| crystal | space group | theory | result |
|---|---|---|---|
| BaAu | Cmcm | PBEsol | phonon contribution to the resistivity at T = 300 K along the best-conducting axis 15.84 μΩ cm; maximum-to-minimum directional resistivity ratio 2.19; resistivity due to phonon scattering at 77 K, calculated with Ziman's formula 5.17 μΩ cm; phonon-limited TCR at 300 K 0.34 % per K; Drude transport lifetime τtr at T = 300 K 12.0 fs; PBEsol plasma energy 4.26 eV |
| SrAu2Ge2 | I4/mmm | linear response in PBEsol | electron-phonon interaction constant λ 0.73 |
| Na3NbO4 (trisodium niobate) | P63mc | r²SCAN | magnetization M 0.00 Bohr magnetons per atom |
| SrMgSbAs | P4/nmm | r²SCAN | density ρ 4.69 g/cm³; E_compound − E_competing phases 54 meV atom⁻¹; cohesive energy per atom 3.20 eV per atom; N(EF) 0.16 per eV per atom |